Calculated properties

* FeGa₃S₆ [P1, triclinic]: r²SCAN average volume per atom 22.0 A^3/atom
* Ca₂Co₃Ge₄Si [Ibam, orthorhombic]: r²SCAN average volume per atom 16.0 A^3/atom